Simulation summary

At the PET-OMat-S (machine-learned potential) level, K2InH5 (space group P4/mmm) shows a cell volume per atom of 18 Å^3/atom. At the r²SCAN level, wolframite-type gallium tantalate (space group P2/c) (ε_biax = +1% in the (010) plane) shows a cell volume per atom of 11 Å^3/atom. At the GGA-PBEsol level, ordered Zr1.5Ti0.5HfGe2 (space group Amm2) shows a formation enthalpy of -0.8 eV per atom. According to r²SCAN, ordered Ta0.5Nb0.5B2 (space group Pmmm) has a computed bandgap energy of 0.0 eV.